DFT results

According to r²SCAN+rVV10, the Pd_3 cluster on Mo(110) with a 1/2 ML (2×1) O overlayer in threefold hollows (lowest form found, including any reaction with the surface) (remark: it reacts with the surface, and a lower structure may well be missing) has a shortest Pd-Pd bond length in the cluster of 2.93 angstrom, a closest contact with a surface Mo atom of 2.47 angstrom, a Σq_Bader over the cluster atoms of -1.10 e, a Hirshfeld net spin population N↑ − N↓ of the cluster of 0.0 μB and a cluster/support interaction energy with the isolated cluster kept at its adsorbed geometry (positive for attraction) of 10.70 eV.
At the r²SCAN+rVV10 level, a 2-atom Pd cluster on Al(111) (lowest flat-lying form) shows a shortest Pd-Pd bond length in the cluster of 2.84 angstrom, a closest contact with a surface Al atom of 2.37 angstrom, a Hirshfeld net spin population N↑ − N↓ of the cluster of 0.0 μB and a cluster/support interaction energy with the isolated cluster kept at its adsorbed geometry (positive for attraction) of 8.21 eV.